diffusion of the Ge interstitial or interstitialcy along the Σ19 (331)[1-10] symmetric tilt grain boundary in diamond-cubic Si, charge state of the defect: 0 by HSE06 hybrid DFT (remark: not checked against measurements) -> defect formation energy difference ΔE_f (segregated minus in bulk Si, negative if bound) -1.57 eV